Simulation summary

## LaYCo4 in Pmmm, #47
AM05 results
density of electronic states g(E) within roughly 0.4 eV on either side of the Fermi level: 1.065 states/eV per atom
spin polarization ratio near the Fermi energy: -49.96 %
maximum spin magnetic moment on a single atom: 0.797 Bohr magnetons

## MgHf5Ir6 in C2/m, #12, Fe_Ir defect (next to 6 Hf, 4 Ir and 2 Mg), 1 in 12
HSE06 results
density of electronic states g(E) within roughly 0.4 eV on either side of the Fermi level: 0.308 states/eV per atom

## Ti4O7 in P-1
r2SCAN results
density of electronic states g(E) within roughly 0.4 eV on either side of the Fermi level: 0.488 states/eV per atom
spin polarization ratio near the Fermi energy: 30.61 %
maximum spin magnetic moment on a single atom: 0.390 Bohr magnetons

## BaPt4In in F-43m, #216, Eu_Ba defect, 1 in 4
r2SCAN results
density of electronic states g(E) within roughly 0.4 eV on either side of the Fermi level: 0.596 states/eV per atom
spin polarization ratio near the Fermi energy: 42.56 %
total spin magnetic moment of the cell: 6.66 Bohr magnetons
maximum spin magnetic moment on a single atom: 6.706 Bohr magnetons

## MnFe6Pt3Ni4 in P4mm, #99, Co_Fe defect (site 4 of 6), 16.7% Co
LDA results
density of electronic states g(E) within roughly 0.4 eV on either side of the Fermi level: 1.123 states/eV per atom
spin polarization ratio near the Fermi energy: -41.44 %
total spin magnetic moment of the cell: 22.15 Bohr magnetons
maximum spin magnetic moment on a single atom: 3.171 Bohr magnetons

## Nb3Si2 in P4/mbm, #127, Ag_Si defect, 1 in 12
PBEsol results
density of electronic states g(E) within roughly 0.4 eV on either side of the Fermi level: 0.538 states/eV per atom

## Cr3Si-type Mo3Al, Bi_Mo defect, 1 in 24
PBEsol results
density of electronic states g(E) within roughly 0.4 eV on either side of the Fermi level: 0.539 states/eV per atom

## NbMoCoAl9 in P312, #149, neutral Nb_Al defect (site 1 of 4), 36-atom cell
HSE06 results
density of electronic states g(E) within roughly 0.4 eV on either side of the Fermi level: 0.311 states/eV per atom
spin polarization ratio near the Fermi energy: 7.90 %
maximum spin magnetic moment on a single atom: 2.049 Bohr magnetons

## Sc4Hf4Bi3As in I4mm, #107
HSE06 results
density of electronic states g(E) within roughly 0.4 eV on either side of the Fermi level: 0.572 states/eV per atom

## Hf2AlN MAX phase, neutral V_N defect, 32-atom cell
rev-vdW-DF2 results
density of electronic states g(E) within roughly 0.4 eV on either side of the Fermi level: 0.441 states/eV per atom

## hcp Ru, Zr_Ru defect, 1 in 36
PBEsol results
density of electronic states g(E) within roughly 0.4 eV on either side of the Fermi level: 0.825 states/eV per atom

## Sc8SnSb5 in I-4, #82, neutral Ar_i defect, 28-atom cell
HSE06 results
density of electronic states g(E) within roughly 0.4 eV on either side of the Fermi level: 0.713 states/eV per atom

## Ag3SiTe4 in I-42m, #121, Ga_Si defect, 1 in 5
LDA results
density of electronic states g(E) within roughly 0.4 eV on either side of the Fermi level: 0.504 states/eV per atom

## Ir3B2 in Fdd2, #43
r2SCAN results
density of electronic states g(E) within roughly 0.4 eV on either side of the Fermi level: 0.532 states/eV per atom

## Ta3Nb3Pt2 in R32, #155
OFR2 results
density of electronic states g(E) within roughly 0.4 eV on either side of the Fermi level: 1.019 states/eV per atom

## Ba3Ga2 in P4/mbm
HSE06 results
density of electronic states g(E) within roughly 0.4 eV on either side of the Fermi level: 0.944 states/eV per atom

## Al4Zr2C5 in R-3m, #166, Pt_Al defect (site 2 of 2), 25% Pt
HSE06 results
density of electronic states g(E) within roughly 0.4 eV on either side of the Fermi level: 0.100 states/eV per atom

## Ca2Y4Ag3 in Amm2, #38
WC results
density of electronic states g(E) within roughly 0.4 eV on either side of the Fermi level: 0.993 states/eV per atom

## Co7Al12 in P-1, #2, Ge_Al defect (site 4 of 6), 1 in 24
HSE06 results
density of electronic states g(E) within roughly 0.4 eV on either side of the Fermi level: 0.232 states/eV per atom

## Mg2InGa in P4/mmm, #123, Zn_In defect, 8.33% Zn
r2SCAN results
remark: doubtful
density of electronic states g(E) within roughly 0.4 eV on either side of the Fermi level: 0.325 states/eV per atom

## Co4Ni2Cu in P3m1, #156, Ag_Ni defect (site 3 of 4), 8.33% Ag
r2SCAN results
density of electronic states g(E) within roughly 0.4 eV on either side of the Fermi level: 0.829 states/eV per atom
spin polarization ratio near the Fermi energy: -67.35 %
total spin magnetic moment of the cell: 49.71 Bohr magnetons
maximum spin magnetic moment on a single atom: 1.932 Bohr magnetons

## ZrNb5N6 in P-6m2, #187, O_N defect (site 1 of 3), 1 in 24
PBEsol results
density of electronic states g(E) within roughly 0.4 eV on either side of the Fermi level: 0.254 states/eV per atom

## Mg5Ag4Zn in P4/mmm, #123, neutral V_Mg defect (site 3 of 3), 40-atom cell
LDA results
density of electronic states g(E) within roughly 0.4 eV on either side of the Fermi level: 0.279 states/eV per atom

## SrCa2Mg9 in R-3m, #166, neutral Sr_Mg defect (site 2 of 3), 48-atom cell
PBEsol results
density of electronic states g(E) within roughly 0.4 eV on either side of the Fermi level: 0.633 states/eV per atom

## Cs2CuAgCrTe4 in Cm
r²SCAN+rVV10 results
density of electronic states g(E) within roughly 0.4 eV on either side of the Fermi level: 0.375 states/eV per atom
spin polarization ratio near the Fermi energy: 13.02 %
maximum spin magnetic moment on a single atom: 3.334 Bohr magnetons
energy of mixing ΔE_mix (reference states: Cs2Cu2CrTe4 and Cs2Ag2CrTe4, both in space group C2/m): 12.64 meV per atom

## Ni8Sn2Sb in Immm, #71, neutral V_Ni defect (10-fold site), 33-atom cell
BEEF-vdW results
density of electronic states g(E) within roughly 0.4 eV on either side of the Fermi level: 0.782 states/eV per atom

## ZrMo3S5Te3 in P3m1, #156, neutral S_i defect, 36-atom cell
HSE06+D3(BJ) results
density of electronic states g(E) within roughly 0.4 eV on either side of the Fermi level: 0.152 states/eV per atom
spin polarization ratio near the Fermi energy: 7.68 %
maximum spin magnetic moment on a single atom: 0.310 Bohr magnetons

## Mn6IrCo in P-6m2, #187, neutral Co_Mn defect (site 2 of 2), 24-atom cell
optB88-vdW results
density of electronic states g(E) within roughly 0.4 eV on either side of the Fermi level: 1.111 states/eV per atom

## Y2Fe3Al in P6_3/mmc, #194, neutral Y_Fe defect, 36-atom cell
r2SCAN results
density of electronic states g(E) within roughly 0.4 eV on either side of the Fermi level: 0.926 states/eV per atom
spin polarization ratio near the Fermi energy: -41.27 %
total spin magnetic moment of the cell: 32.26 Bohr magnetons
maximum spin magnetic moment on a single atom: 2.687 Bohr magnetons

## V6CrRu5 in Immm, #71
PBEsol results
density of electronic states g(E) within roughly 0.4 eV on either side of the Fermi level: 1.130 states/eV per atom
Voigt–Reuss–Hill shear modulus: 110.2 GPa
polycrystalline Young's modulus (Hill): 291.5 GPa
polycrystalline Poisson's ratio ν (Hill average): 0.322
v_L (polycrystal): 6.734 km s⁻¹
speed of sound (shear waves, polycrystal): 3.450 km s⁻¹

## Nb3Te4 in P6_3/m, #176, Zr_Nb defect, 1 in 12
r2SCAN results
density of electronic states g(E) within roughly 0.4 eV on either side of the Fermi level: 0.401 states/eV per atom

## La2Pt3AgGe4 in P-4m2, #115, neutral V_Pt defect (4-fold site), 30-atom cell
HSE06 results
density of electronic states g(E) within roughly 0.4 eV on either side of the Fermi level: 0.332 states/eV per atom